Hf$_3$CrC$_2$N$_2$ in P4mm / MACE-MPA-0 (machine-learned potential) / G$_{VRH}$: 142.6 GPa / Young's modulus E in the Hill approximation: 357.4 GPa / c$_{11}$: 451.6 GPa / c$_{12}$: 143.5 GPa / c$_{13}$: 123.9 GPa / c$_{33}$: 488.6 GPa
B$_3$N$_2$P in Cm / MACE-MPA-0+D3(BJ) (machine-learned potential) (remark: doubtful: it relaxed to a cell whose proportions differ from the given one's by over 8%) / G$_{VRH}$: 126.2 GPa / Young's modulus E in the Hill approximation: 320.2 GPa / Poisson's ratio (Hill): 0.269 / H$_V$ (empirical estimate): 19.05 GPa / aggregate compressional wave velocity V$_P$: 10.88 km/s / transverse sound velocity v$_t$ of the polycrystalline aggregate: 6.120 km/s